First-principles data

hafnium titanium silicide (HfTiSi4) [Amm2, no. 38], biaxial ε∥ = -1%, (010) plane | PET-OMAD-S (machine-learned potential) | average volume per atom: 15 Å³/atom
scandium yttrium aluminum nitride (Sc2YAl3N6) [C2/m, no. 12] | PBE | average volume per atom: 11 Å³/atom